Calculated properties

NiAl (Pm-3m), Mg on Al's site | GGA-PBEsol (remark: not checked against measurements) | ΔE_f relative to the most stable Mg site (Ni-rich limit set by E_f = 0 for a native defect): 0.00 eV | ΔE_f relative to the most stable Mg site (Al-rich limit set by E_f = 0 for a native defect): 0.00 eV | ΔE_f relative to the most stable Mg site (midpoint chemical potentials): 0.00 eV
CoSi2 (Fm-3m), Mg-for-Co substitution | RPBE (remark: not checked against measurements) | ΔE_f relative to the most stable Mg site (Co-rich limit set by E_f = 0 for a native defect): 1.78 eV | ΔE_f relative to the most stable Mg site (Si-rich limit set by E_f = 0 for a native defect): 0.51 eV | ΔE_f relative to the most stable Mg site (midpoint chemical potentials): 1.10 eV